Computed values

| Crystal | Symmetry | Case | Functional | Atomic volume [A^3/atom] |
|---|---|---|---|---|
| In₅RhHf | P4/mmm, tetragonal | - | r²SCAN | 21.5 |
| stannite CdCu₂SiTe₄ | - | under biaxial strain of -4.5% in the (100) plane | PBEsol | 26.2 |
| C₂₆H₂₀N₂O₄Se₄ | C2/c, monoclinic | - | rVV10 | 11.1 |
| In₂P₂SnO₈ | P3̄, trigonal | - | r2SCAN+rVV10 | 15.6 |